Computed values

## amorphous SiO2 with 4.1 OH per nm², dicarbonyl(methylcyclopentadienyl)(nitrosyl)molybdenum adsorbed on a full inhibitor layer of (dimethylamino)trimethylsilane (bound by SiMe3(NMe2) + H* → SiC3H9* + C2H7N; 2.8 per nm²), 1.45 nm² cell
HSE06-D3(BJ)//r²SCAN+rVV10 results
remark: not checked against measurements; one patch of a glass that a learned potential made; the slab has a lower form
molecular adsorption energy (negative if bound): -0.65 eV

## pristine NiAl(110), MoCl5 adsorbed on a full inhibitor layer of butanethiol (bound by BuSH → C4H9S* + ½ H2; 6.5 per nm²), less one molecule per cell,, A = 0.92 nm² per cell
optB88-vdW//r²SCAN+rVV10 results
remark: not checked against measurements; the adsorbed precursor is ionized, so this holds only at about one per cell; the reference layer relaxed to a lower form
molecular adsorption energy (negative if bound): -1.61 eV

## pristine TiN(100), (1,3-cyclohexadiene)(p-cymene)ruthenium adsorbed, A = 1.16 nm² per cell
RPBE//r²SCAN+rVV10 results
remark: not checked against measurements; crowded by its periodic images; the adsorbed molecule has a nearly broken bond
molecular adsorption energy (negative if bound): 1.50 eV

## (2×1) oxygen-covered W(110) surface (½ ML in threefold sites), MoO2Cl2 adsorbed on a full inhibitor layer of (dimethylamino)trimethylsilane (bound by SiMe3(NMe2) → SiC3H9* + C2H6N*; 1.2 per nm²), less one molecule per cell,, A = 1.70 nm² per cell
optB88-vdW//r²SCAN+rVV10 results
remark: not checked against measurements
molecular adsorption energy (negative if bound): -1.95 eV

## Cu2O(100) with 5.6 bridging OH per nm² (a model of copper's native oxide), carrying the product of O-H* + Ru(EtCp)(NC4H4) → O-Ru(EtCp)* + pyrrole, H2 adsorbed, 1.43 nm² cell
HSE06-D3(BJ)//r²SCAN+rVV10 results
remark: not checked against measurements; the precursor's own reaction is doubtful
molecular adsorption energy (negative if bound): -0.14 eV

## clean Ru(0001), bis(cyclopentadienyl)nickel adsorbed on a full inhibitor layer of aniline (bound by aniline → C6H6N* + ½ H2; 1.9 per nm²), less one molecule per cell,, A = 1.57 nm² per cell
optB88-vdW//r²SCAN+rVV10 results
remark: not checked against measurements
molecular adsorption energy (negative if bound): -2.97 eV

## clean Cu(110), HfCl4 adsorbed on a full inhibitor layer of aniline (bound by aniline → C6H6N* + ½ H2; 3.7 per nm²), less one molecule per cell,, A = 1.08 nm² per cell
rev-vdW-DF2//r²SCAN+rVV10 results
remark: not checked against measurements
molecular adsorption energy (negative if bound): -2.05 eV

## aminated m-HfO$_{2}$(001) with 3.8 bridging NH$_{2}$/nm² and 3.8 bridging OH/nm², HfCl4 adsorbed on a full inhibitor layer of butanethiol (bound by BuSH + NH2* → C4H9S* + NH3; 3.8 per nm²), A = 1.06 nm² per cell
rev-vdW-DF2//r²SCAN+rVV10 results
remark: not checked against measurements; the slab has a lower form
molecular adsorption energy (negative if bound): -0.29 eV

## Mo(110), with half a layer of O in threefold hollows (2×1), MoOCl4 adsorbed, 1.12 nm² cell
rev-vdW-DF2//r²SCAN+rVV10 results
remark: not checked against measurements; a lower, reacted state exists; a structure isn't fully relaxed; includes a rearrangement of the surface
molecular adsorption energy (negative if bound): -2.32 eV

## wz-CoO(0001) with 5.7 bridging OH nm⁻², as a model of the native oxide on cobalt, bis(tert-butylimido)bis(dimethylamido)molybdenum adsorbed, A = 1.40 nm² per cell
optB88-vdW//r²SCAN+rVV10 results
remark: not checked against measurements; this method nearly closes the oxide's gap
molecular adsorption energy (negative if bound): -1.81 eV

## Ge(100)-p(2×2) (bare surface, buckled dimers), Si2H6 adsorbed, A = 1.28 nm² per cell
rev-vdW-DF2//r²SCAN+rVV10 results
remark: this method missed its lab check on desorption
molecular adsorption energy (negative if bound): -0.47 eV

## bare TiC(100), bis(ethylcyclopentadienyl)ruthenium adsorbed on a full inhibitor layer of butanethiol (bound by BuSH → C4H9S* + H*; 2.5 per nm²), 1.21 nm² cell
rev-vdW-DF2//r²SCAN+rVV10 results
remark: not checked against measurements
molecular adsorption energy (negative if bound): -0.93 eV

## a-Si$_{3}$N$_{4}$ with an areal density of 4.3 per nm² for NH$_{2}$ and 4.3 per nm² for NH, bis(cyclopentadienyl)dihydridomolybdenum adsorbed on a full inhibitor layer of acetic acid (bound by AcOH + NH2* → C2H3O2* + NH3; 4.3 per nm²), less one molecule per cell,, A = 1.16 nm² per cell
ωB97M-V//r²SCAN+rVV10 results
remark: not checked against measurements; one patch of a glass that a learned potential made; the slab has a lower form
molecular adsorption energy (negative if bound): -1.01 eV

## disordered RuO$_{2}$/Ru(0001) with 3.8 OH nm⁻², a stand-in for ruthenium's native oxide, isopropoxodimethylaluminium adsorbed, A = 1.57 nm² per cell
optB88-vdW//r²SCAN+rVV10 results
remark: not checked against measurements; a lower, reacted state exists; its electronic state is in doubt; one patch of a glass that a learned potential made; the adsorbed molecule has a nearly broken bond; the reference surface relaxed to a lower form
molecular adsorption energy (negative if bound): -2.90 eV

## bare WC(0001) with an outermost W layer, tricarbonyl(trimethylenemethane)ruthenium adsorbed, A = 0.88 nm² per cell
rev-vdW-DF2//r²SCAN+rVV10 results
remark: not checked against measurements; the adsorbed molecule has a nearly broken bond
molecular adsorption energy (negative if bound): -5.86 eV

## rutile SnO$_{2}$(110) with 4.7 nm⁻² terminal OH and 4.7 nm⁻² bridging OH, tricarbonyl(trimethylenemethane)ruthenium adsorbed on a full inhibitor layer of (dimethylamino)trimethylsilane (bound by SiMe3(NMe2) + H* → SiC3H9* + C2H7N; 2.3 per nm²), A = 1.29 nm² per cell
HSE06-D3(BJ)//r²SCAN+rVV10 results
remark: not checked against measurements; sensitive to the slab's thickness
molecular adsorption energy (negative if bound): -0.45 eV

## GaN(0001) with 0.75 ML OH + 0.25 ML H$_{2}$O on the surface Ga atoms, bis(ethylcyclopentadienyl)ruthenium adsorbed, A = 1.05 nm² per cell
rev-vdW-DF2//r²SCAN+rVV10 results
remark: not checked against measurements; the polar slab has an unscreened field; the slab has a lower form
molecular adsorption energy (negative if bound): -0.68 eV

## clean (001) surface of C54-TiSi$_{2}$, H2 adsorbed on a full inhibitor layer of acetic acid (bound by AcOH → C2H3O2* + H*; 3.2 per nm²), A = 1.57 nm² per cell
r²SCAN+rVV10 results
remark: this method missed its lab check on layers' densities and losses; the slab has a lower form
molecular adsorption energy (negative if bound): -0.09 eV

## Si$_{0.5}$Ge$_{0.5}$(100)-(2×1):H (1 H per dimer atom), tricarbonyl(2,3-dimethylbutadiene)ruthenium adsorbed, A = 1.22 nm² per cell
rev-vdW-DF2//r²SCAN+rVV10 results
remark: not checked against measurements; one random arrangement of the alloy
molecular adsorption energy (negative if bound): -0.51 eV

## amorphous MoO$_{3}$ with 4.1 OH/nm² (model of the native oxide on Mo), bis(ethylcyclopentadienyl)ruthenium adsorbed on a full inhibitor layer of 3-hexyne (bound by hexyne + H* → C6H11*; 2.7 per nm²), less one molecule per cell,, A = 1.46 nm² per cell
r²SCAN+rVV10 results
remark: not checked against measurements; one patch of a glass that a learned potential made
molecular adsorption energy (negative if bound): -0.80 eV

## clean Co(0001), dicarbonyl(cyclopentadienyl)cobalt adsorbed on a full inhibitor layer of acetylacetone (enol) (bound by Hacac → C5H7O2* + ½ H2; 2.7 per nm²), A = 1.47 nm² per cell
rev-vdW-DF2//r²SCAN+rVV10 results
remark: not checked against measurements
molecular adsorption energy (negative if bound): -0.47 eV

## hydroxylated m-ZrO$_{2}$(-111) slab carrying 4.5 bridging OH per nm², tetrakis(dimethylamido)hafnium adsorbed on a full inhibitor layer of acetic acid (bound by AcOH + OH* → C2H3O2* + H2O; 4.5 per nm²), A = 1.33 nm² per cell
r²SCAN+rVV10 results
remark: not checked against measurements
molecular adsorption energy (negative if bound): -0.88 eV

## clean Pt(111), H2O adsorbed on a full inhibitor layer of bis(dimethylamino)dimethylsilane (bound by SiMe2(NMe2)2 → SiC6H17N2* + ½ H2; 1.2 per nm²), A = 1.67 nm² per cell
optB88-vdW//r²SCAN+rVV10 results
remark: r2SCAN+rVV10 missed its lab check on layers' densities and losses
molecular adsorption energy (negative if bound): -0.51 eV

## amorphous Al$_{2}$O$_{3}$ with 7.2 OH/nm², MoCl5 adsorbed on a full inhibitor layer of 2,2,6,6-tetramethyl-3,5-heptanedione (enol) (bound by Hthd + OH* → C11H19O2* + H2O; 1.8 per nm²), less one molecule per cell,, A = 1.11 nm² per cell
HSE06-D3(BJ)//r²SCAN+rVV10 results
remark: not checked against measurements; energies may be too low, as the slab itself rearranged; one patch of a glass that a learned potential made; the slab has a lower form
molecular adsorption energy (negative if bound): -2.23 eV